Computed values

compound; space group; case; theory; result
triclinic MoTi4; #2; neutral vacancy on the titanium sublattice (V_Ti) (next to 4 Mo and 10 Ti), 30-atom cell; DFT (LDA); average DOS within approximately ±0.4 eV of the Fermi level 1.417 states/eV per atom
hexagonal In3Ti5; #193; neutral interstitial nitrogen atom (N_i), 32-atom cell; DFT (LDA); average DOS within approximately ±0.4 eV of the Fermi level 1.159 states/eV per atom
tetragonal Al2NiO4; #141; selenium replacing nickel (Se_Ni), 1 in 4; DFT-PBEsol; "average DOS within approximately ±0.4 eV of the Fermi level 0.284 states/eV per atom; spin polarization P close to the Fermi level -68.89 %; total spin magnetic moment of the cell 5.792 μB; largest single-site spin moment (m_max) 1.521 μB"
trigonal Au7In3; #165; -; DFT-r2SCAN; average DOS within approximately ±0.4 eV of the Fermi level 0.238 states/eV per atom
rhombohedral Al3Cu4; #148; neutral vacancy on the aluminum sublattice (V_Al), 28-atom cell; DFT-PBEsol; average DOS within approximately ±0.4 eV of the Fermi level 0.212 states/eV per atom
orthorhombic CaGaLaSi; #38; germanium replacing silicon (Ge_Si), 1 in 7; DFT (LDA); average DOS within approximately ±0.4 eV of the Fermi level 0.548 states/eV per atom
hexagonal ordered V2In0.5Al0.5C; #187; neutral antisite indium on the aluminum sublattice (In_Al), 32-atom cell; DFT-HSE06; average DOS within approximately ±0.4 eV of the Fermi level 0.438 states/eV per atom
Ga5AlN3As3; P3m1; -; SOGGA11; average DOS within approximately ±0.4 eV of the Fermi level 0.137 states/eV per atom